## clean (100) surface of TiN, reaction Mo(PhEt)2 → Mo(PhEt)* + PhEt* (Mo(PhEt)2 = bis(ethylbenzene)molybdenum) at a full inhibitor layer of ethanol (bound by EtOH → C2H5O* + ½ H2; 6.7 per nm²), less one molecule per cell,, supercell area of 1.78 nm²
rev-vdW-DF2//r2SCAN+rVV10 results
remark: not checked against measurements
reaction energy from the separated reactants to the adsorbed products: -0.24 eV

## GaN (wurtzite, P6_3mc), (0001)-oriented film, -2% biaxial strain
LDA results
remark: not checked against measurements
c-axis longitudinal speed of sound under open-circuit conditions: 8.42 km/s

## MgCp2 adsorbed on fluorinated monoclinic HfO2(001), with 7.6 bridging F per nm², adsorbed without dissociation, 0.95/nm²
rev-vdW-DF2//r2SCAN+rVV10 results
remark: not checked against measurements; partly dissociated, with a bond stretched by over 18%; one of several forms of this termination; the surface is metastable, as it has a lower form
E_ads (negative for stable adsorption): -1.28 eV

## the reaction SiI2N(CH3)2* → SiIN(CH3)2* + I* on Si-terminated tetragonal WSi2(112)
rev-vdW-DF2 results
remark: this method missed its lab check
activation energy (Ea) relative to the adsorbed reactant state: 0.04 eV

## gas-phase dissociation MgH(vinyl) → Mg(vinyl) + H
ωB97M-V//ωB97X-D3(BJ) results
remark: not checked against measurements
bond dissociation energy D_0: 3.07 eV

## 4H-SiC [P63mc], interstitial Mo, net spin 2 μB at charge +2 and 1 μB at charge +1
HSE06 results
remark: the spin is unsure; such values missed their lab check
structural relaxation energy of the q = +2 state from the atomic positions of the q = +1 state: 0.29 eV
Huang-Rhys parameter for charge state +2, from the relaxed geometry of charge state +1: 3.8
energy of the effective phonon mode at charge +2, 1D configuration coordinate for the +2/+1 transition: 65 meV
structural relaxation energy of the q = +1 state from the atomic positions of the q = +2 state: 0.30 eV
Huang-Rhys parameter for charge state +1, from the relaxed geometry of charge state +2: 3.9
energy of the effective phonon mode at charge +1, 1D configuration coordinate for the +2/+1 transition: 67 meV

## Ru(cymene)(chd) adsorbed on Ru(0001) precovered with 5.7 NH per nm², 1.59 nm² cell, chd: 1,3-cyclohexadiene, cymene: p-cymene
rev-vdW-DF2 results
max. Ru-C bond length (adsorbate): 2.30 Å
longest intra-adsorbate C-C bond length: 1.54 Å

## bare a-InGaZnO4, Al atom (bonded to 2 C and Cl, and to O of the surface) of intact adsorbed AlMe2Cl, θ = 0.86 nm⁻²
PBEsol ΔSCF on r2SCAN+rVV10 geometries results
remark: not checked against measurements; one small patch, and a learned potential made the glass; at best metastable, as a reacted form is lower
Al 2p3/2 core-level shift with respect to Al bound to 2 C and Cl in gaseous dimethylaluminum chloride: -1.39 eV

## the reaction Ni(CO)4* → Ni(CO)3* + CO* on Ni/Si-terminated NiSi(111) precovered with 5.2 Si per nm², 1.16 nm² cell
rev-vdW-DF2 results
remark: this method missed its lab check on clean surfaces' barriers; the surface itself rearranges; an adsorbed state may be short-lived; the barrier may be far too high, as the top wasn't joined to the reactant; no saddle, as the path falls straight to the products
energy of the highest point on the proposed path relative to the adsorbed reactant: 0.29 eV

## atomic Cl adsorbed on AlN(0001), with NH2 on three in four of the top Al atoms and NH3 on the rest, θ = 1.00 nm⁻²
HSE06-D3//r2SCAN+rVV10 results
remark: not checked against measurements; the slab has an unscreened polarization field
E_ads (negative for stable adsorption): -1.19 eV
adsorption energy relative to ½ Cl2: 0.13 eV

## an antiparallel bilayer of HfS2 sliding from AbC AcB to AbC BaC stacking, at -2% biaxial strain, sites lettered from the bottom, anions in capitals
rev-vdW-DF2 results
remark: not checked against measurements; sensitive to the choice of valence shells
Frenkel-Kontorova shear soliton energy: 0.668 eV/nm
tensile domain wall energy (Frenkel-Kontorova model): 1.060 eV/nm
FK-model width of a tensile domain boundary: 7.73 nm

## V_O near the a-HfO2/1L-MoS2 interface, distance to interface 1 = 1.1 Å, in a-HfO2, Hf coordination number 2
HSE06+D3(BJ) results
remark: one site in one model; one charge is only metastable; the defect moves or rebonds away from this site; not converged with the cell's size; a lower structure may be missing; this method missed its lab check
trap level Et(+2/0) measured from EV of the MoS2 monolayer: 3.26 eV
transition level below conduction band of monolayer MoS2 (+2/0): -1.14 eV
(+2/0) charge transition level above the VBM of amorphous HfO2: 4.09 eV
CTL (+2/0) depth below the a-HfO2 CBM: 1.47 eV

## gas-phase reaction AlH2(CH3) → AlH2 + CH3
a collision-limit estimate on PBE0-D3(BJ) with Lindemann falloff results
remark: not checked against measurements
log10 of the upper limit to the rate constant in s⁻¹ at 300 °C in 100 Pa of N2: -13.6

## elementary step BH3* + Cl* → BH2* + HCl* on Rh(211)
RPBE//rev-vdW-DF2 results
remark: probably too high; no saddle, and the path may rise further; a reactant or product has no intact minimum
barrier along the proposed path, relative to the separately adsorbed reactants: 1.62 eV

## uncoated Cu2O(111) substrate, ordered monolayer of the phosphonic acid C7H9O3P (R-PO(OH)2 → RPO3H* + H*, R = benzyl, H* on a surface anion), molecular coverage 4.84 nm⁻², 3 per periodic cell
optB88-vdW on rev-vdW-DF2 geometries results
remark: this kind of calculation missed its lab check; such changes were mostly too negative; a non-stoichiometric surface may be more stable; not every molecule is bonded to the surface; protons moved, so the layer isn't quite the equation's product; includes a rearrangement of the surface
work function shift ΔΦ on coating (vacuum-level step, excluding band bending): -0.95 eV

## N_O in amorphous In-Ga-Zn-O (In:Ga:Zn = 1:1:4), O site with bond lengths of 1.84, 1.88 Å (O–Ga) and 2.02, 2.25 Å (O–Zn) before defect formation, εF at the CBM, μ = ½E(N2) and ½E(O2)
DD-PBE0 results
remark: a learned potential made the glass; not checked against measurements, and a related check on crystals missed; a single hole may be bound too weakly; one site in one model
E^f (q = 0): 4.66 eV

## reaction CN* → C* + N* on Si-terminated ZrSi2(021) (axes c < a < b)
RPBE//rev-vdW-DF2 results
activation energy (Ea) relative to the adsorbed reactant state: 1.77 eV

## theta-aluminium oxide, vacancy–F complex (V_Al–F_O), ground-state configuration in each charge state
HSE06 results
remark: the supercell may bias an open shell's anisotropy; not checked against measurements
P_min (q = -1, EF at VBM), lowest principal value of the elastic dipole tensor Pij (P > 0 for expansion): -14.2 eV
elastic dipole P_mid (intermediate eigenvalue, positive for outward expansion of the crystal), charge -1, EF = VBM: -3.6 eV
P1 in the -1 charge state for EF = Ev (elastic dipole principal values ordered P1 ≥ P2 ≥ P3, positive for dilatation of the crystal): 6.5 eV

## transition state 3 in the aqueous-phase Ge–O scission of the GeO2 model cluster Ge(OH)F2-OGe(OH)3 by HCl, 3 further explicit waters, etchant at 1 mol/L, its parts already together, associative path; at this point: 2 H transfers
ωB97M-V/SMD//B3LYP-D4 results
Wiberg bond index of the Ge–O bond to the leaving group: 0.47
partial charge on the central Ge from IAO population analysis: 1.64 e
q_IAO(leaving O): -0.86 e

## Ir(CH3C(O)CC(CH3)O) on the Ir(211) surface
r2SCAN+rVV10//rev-vdW-DF2 results
remark: the same calculation in rev-vdW-DF2 missed its lab check
formation energy taking Ir(s), CH4(g), H2O(g) and H2(g) as the reference states: 4.63 eV

## gas-phase reaction CH3CHCH2 → CH2CHCH2 + H
RPBE//PBE0-D3(BJ) results
molar reaction enthalpy at 298 K: 336.1 kJ mol⁻¹

## gas-phase reaction GaH3(SMe2) → GaH3 + Me2S
ωB97M(2)//PBE0-D3(BJ) results
remark: this method missed its lab check
ΔH_diss(298 K) of the bond: 74.5 kJ mol⁻¹

## dissociative ionization of gas-phase MnCl(CO)4 by electron impact to give Mn(CO)4⁺ + Cl + 2e⁻
PBE0-D3(BJ)//ωB97X-D3(BJ) results
remark: not checked against measurements; a ground state's spin is unsure
thermochemical reaction threshold ΔE(0 K): 10.77 eV

## methylated amorphous SiO2 with 2.8 Si-CH3/nm² and 1.4 OH/nm² (model of SiOCH), reaction O-H* + CoCp2 → O-Co(C5H5)* + CpH (CoCp2 = bis(cyclopentadienyl)cobalt), 1.45 nm² supercell, gas pressure 10 Pa
transition-state theory on rev-vdW-DF2//r2SCAN+rVV10 results
remark: not checked against measurements; its electronic state is in doubt; one patch of a glass that a learned potential made; the slab may have a lower form
Arrhenius activation energy of the gaseous product's desorption step, 250 °C: 1.47 eV
log10 k_des (k_des in s⁻¹) for the gaseous product at 250 °C: 5.0

## cubic MgIn3 [Pm-3m]
PBEsol + Boltzmann transport with electron-phonon scattering results
remark: the same calculation in r2SCAN missed its lab check on Hall coefficients for a constant mean free path; may not be converged; the functionals disagree on the Hall coefficient's sign
295 K ordinary Hall coeff. (low field, − for electrons, + for holes): 0.041 ×10⁻¹⁰ m³/C

## Ti(CH2)* → Ti* + CH2* step on aluminum-terminated Al3Ti(110)
harmonic transition-state theory on rev-vdW-DF2 results
remark: this method missed its lab check on barriers; the program warned about an electronic state
base-10 logarithm of the forward reaction rate constant in s⁻¹ at 200 °C: 5.2
base-10 logarithm of the forward reaction rate constant in s⁻¹ at 300 °C: 6.6
base-10 logarithm of the forward reaction rate constant in s⁻¹ at 400 °C: 7.5
300 °C reverse rate constant per site at unit coverages, log10(k/s⁻¹): 11.4

## gaseous TaCl3(OiPr), name: trichloro(isopropoxo)tantalum
ωB97M-V without VV10//ωB97X-D3(BJ) results
μ_tot: 4.07 D

## Nb-doped β-Ga2O3 (C2/m, 4.17% of Ga sites substituted, 1.6×10²¹ cm⁻³), dopants: neutral and periodic, site neighbors: 6 O, lattice: undoped r2SCAN, site symmetry: m, SOC: off
LAK on r2SCAN geometries results
remark: not checked against measurements; dopant states pin the Fermi level, so the carrier count is an estimate
computed mean energy of the majority-spin in-gap impurity band above the valence band maximum: 3.37 eV
computed lower edge of the spin-up (majority) impurity band in the bandgap relative to EV: 3.29 eV
computed energy above Ev of the top of the majority-spin impurity band in the band gap: 3.41 eV
in-gap impurity band filling (majority spin): 100 %
Nb character of the majority-spin in-gap impurity band: 82 %
total projected weight on Nb's neighbors of the in-gap impurity states in the majority spin channel: 9 %

## amorphous In-Ga-Zn oxide (In:Ga:Zn = 2:2:1), O atom (of a hydroxyl; neighbours In at 2.17 Å (which has 6 O), In at 2.26 Å (5 O), In at 2.46 Å (6 O); H at 0.988 Å; 0.99 Å from the defect) at interstitial H (charge -1; as a hydroxyl; nearest metals Zn at 2.5 Å, In at 2.6 Å, In at 2.6 Å, Zn at 2.9 Å and Ga at 3.0 Å)
r²SCAN results
remark: such values missed their lab check; a learned potential made the glass; metals trap two of the electrons, and in HSE06 such forms are almost never as stable as charge +1; includes a lasting rearrangement of the glass
¹⁷O quadrupolar coupling constant C_Q: -5.67 MHz
ηQ: 0.76

## the gas-phase dissociative ionization e⁻ + HfCl4(NHMe2) → HfCl4 + HNMe2⁺ + 2 e⁻
B2GP-PLYP-D3(BJ)//ωB97X-D3(BJ) results
remark: not checked against measurements
thermochemical reaction threshold ΔE(0 K): 9.39 eV

## aqueous-phase [Zn(H2PO2)(H2O)5]+, octahedral, singlet, ligand bound by 1 O; ligand, in any protonation state: hypophosphite
ωB97M-V/SMD//B3LYP-D4 with no outer waters results
Zn-O(ligand) bond order (Wiberg): 0.15
smallest WBI between Zn and a coordinated water molecule: 0.10
largest Wiberg index between zinc and any aqua ligand: 0.12

## PtAl2 [Fm-3m], interstitial Pt, in an open site, not as a dumbbell, lowest such form found
RPBE + dilute-defect thermodynamics results
remark: not checked against measurements
E_f^eff (300 °C, stoichiometric): 0.57 eV
apparent activation energy of defect formation at 300 °C for a 0.2 at.% Al excess: 1.36 eV
apparent activation energy of defect formation at 300 °C for a 0.2 at.% Pt excess: 0.00 eV